First-principles data

At the LAK level, orthorhombic lanthanum yttrium bismuth antimonide (La3YBiSb3) [Amm2, orthorhombic] (remark: doubtful: it includes the strain energy of another functional's geometry) shows a ΔHf of -1.27 eV/atom.
At the SevenNet-l3i5 (machine-learned potential) level, tetragonal Co-Ni compound CoNi3 [I4/mmm, tetragonal] shows an elastic stiffness constant C44 of 144.9 GPa, an isotropic Poisson ratio (VRH) of 0.309, a polycrystalline longitudinal elastic wave velocity vl of 6.430 km/s, a S-wave velocity of the polycrystalline material of 3.378 km/s and an elastic Debye temperature θD of 508.3 K.
According to r2SCAN meta-GGA, TaNi7 [P-6m2] has a ΔHf of -0.09 eV/atom.
According to r2SCAN meta-GGA, foordite SnNb2O6 has a ΔHf of -2.64 eV/atom.